Computed values

the second transition state in the aqueous cleavage of the Ge-O bond of Ge(GeH3)2(OH)-OGeH3 (a cluster model of germanium's native oxide) by HCl (3 further explicit waters, etchant at 1 mol/L, its parts already together, associative path; at this point: Ge-O breaks) was studied in ωB97M-V/SMD//B3LYP-D4, where its Ge-O Wiberg bond order (bond to the leaving group) equals 0.18, its intrinsic atomic orbital charge on the central Ge equals 0.75 e and its intrinsic atomic orbital charge on the leaving O equals -0.80 e. Within ωB97M-V/SMD//B3LYP-D4, the third intermediate in the aqueous cleavage of the Ge-O bond of Ge(GeH3)(OH)2-OGeH3 (a cluster model of germanium's native oxide) by HF (3 further explicit waters, etchant at 1 mol/L, associative path; at this point: adduct) is found to have a Ge-O Wiberg bond order (bond to the leaving group) of 0.36, an intrinsic atomic orbital charge on the central Ge of 1.36 e, an intrinsic atomic orbital charge on the leaving O of -0.80 e and a Ge-F Wiberg bond order (new bond) of 0.47. the first Ge-O hydrolysis transition state (GeO2 cluster model Ge(OGeH3)2(OH)-OGeH3, aqueous) (3 further explicit waters, in pure water, associative path; at this point: Ge-O forms and 2 H transfers) was studied in ωB97M-V/SMD//B3LYP-D4, where its Ge-O Wiberg bond order (bond to the leaving group) equals 0.68, its intrinsic atomic orbital charge on the central Ge equals 1.69 e, its intrinsic atomic orbital charge on the leaving O equals -0.92 e and its Ge-O Wiberg bond order (forming bond) equals 0.56. the second intermediate in the aqueous cleavage of the Ge-O bond of GeF3-OSi(OH)3 (a cluster model of a silicate of Ge) by HF (3 further explicit waters, etchant at 1 mol/L, associative path; at this point: adduct) was studied in ωB97M-V/SMD//B3LYP-D4, where its Ge-O Wiberg bond order (bond to the leaving group) equals 0.60, its intrinsic atomic orbital charge on the central Ge equals 1.86 e and its intrinsic atomic orbital charge on the leaving O equals -1.00 e. Within ωB97M-V/SMD//B3LYP-D4, the fourth transition state in the aqueous cleavage of the Ge-O bond of Ge(OH)F2-OSiH3 (a cluster model of SiGe's oxide) by F⁻ (3 further explicit waters, etchant at 1 mol/L, associative path; at this point: H transfer) is found to have a Ge-O Wiberg bond order (bond to the leaving group) of 0.46, an intrinsic atomic orbital charge on the central Ge of 1.77 e and an intrinsic atomic orbital charge on the leaving O of -0.92 e. Within ωB97M-V/SMD//B3LYP-D4, the fourth transition state in the aqueous cleavage of the Ge-O bond of Ge(OH)F2-OSiH3 (a cluster model of SiGe's oxide) by HCl (3 further explicit waters, etchant at 1 mol/L, its parts already together, associative path; at this point: Ge-O breaks) is found to have a Ge-O Wiberg bond order (bond to the leaving group) of 0.11, an intrinsic atomic orbital charge on the central Ge of 1.65 e and an intrinsic atomic orbital charge on the leaving O of -0.85 e. Within ωB97M-V/SMD//B3LYP-D4, the second transition state in the aqueous cleavage of the Ge-O bond of Ge(OH)3-OGe(OH)3 (a cluster model of GeO2) by H3PO4 (6 further explicit waters, etchant at 1 mol/L, associative path; at this point: H transfer) is found to have a Ge-O Wiberg bond order (bond to the leaving group) of 0.47, an intrinsic atomic orbital charge on the central Ge of 1.74 e and an intrinsic atomic orbital charge on the leaving O of -0.85 e.